DFT results

ordered Cd0.5Hg0.5Te (space group P-4m2, No. 115) | Stillinger-Weber (force field) | cell volume per atom 33.8 A^3/atom
rutile chromium(IV) oxide, neutral interstitial H atom, calculated in a cell of 24 atoms | AM05 | D(E) averaged from about 0.4 eV below to about 0.4 eV above E_F 0.307 states/eV per atom | spin polarisation in the vicinity of the Fermi level 96.06 % | M_tot per cell 17 Bohr magnetons | largest atomic spin magnetic moment 2.143 Bohr magnetons
tin platinum selenide (SnPtSe4) (space group C2/m, No. 12), two-dimensional crystal, 1-layer-thick film | PBE+D3(BJ) | CBM depth below vacuum 4.64 eV
MoSiC2 (11-20) surface (space group R3m, No. 160), slab thickness = 9.3 Å | GGA-PBEsol | D(E) averaged from about 0.2 eV below to about 0.2 eV above E_F 0.463 states/eV per atom
ZrPbPBr (space group Pmn21) | optB88-vdW | cell volume per atom 26.6 A^3/atom
AlGa5As6 (space group Cm), (010) surface, 18.3 Å film | HSE06@PBE | calculated direct gap E_g,dir 1.424 eV
GeSi2N4 (space group Pm, No. 6), substitutional O impurity at the N site (site 4 of 8), 1 out of 16 | GGA-PBEsol | length of lattice vector a 7.764 Å | b lattice parameter 2.991 Å | lattice constant c 7.786 Å | average distance from the impurity site to the 3 nearest atoms 1.830 Å | volume change per atom 1.372 %
K6Si2O7 (space group P2_1/c, No. 14), substitutional Cl impurity at the O site (site 3 of 4), 1 out of 14 | r²SCAN | substitution energy 3.98 eV
InGaSeTe, sheet | BLYP | calculated largest energy gap near the Fermi level 0.426 eV | calculated E_LUMO − E_HOMO 0.426 eV
ordered Zn0.75Cd0.25O (space group P-43m, No. 215) | GGA-PBE | S-wave velocity of the polycrystalline material 2.352 km/s | θ_D^el 332.9 K
BN (boron nitride) (space group Fmm2, No. 42), two-dimensional crystal, 3 layers thick | LDA (remark: doubtful: this method may have relaxed the cell to another structure than the given one) | hole eff. mass (directional harmonic avg.) 0.932 mₑ
Mo4S3Te5 (space group Pm) | GLLB-SC | hole eff. mass (directional harmonic avg.) 1.734 mₑ